α-cristobalite SiO2(101) surface with 4.9 single silanol groups per nm², Cl atom (in CH3Cl3Mo; bonded to Mo; one of 3 alike) of the adsorbed product of the step O-MoCl4* + AlMe3 → O-MoMeCl3* + AlMe2Cl (earlier: MoCl5 binds at O-H and loses Cl as HCl), adsorbed at an areal density of 0.61/nm² by HSE06 ΔSCF on r²SCAN+rVV10 geometries (remark: not checked against measurements; the product may have lower forms) => Cl 2p3/2 core-level shift with respect to H-bound Cl in gaseous HCl -2.58 eV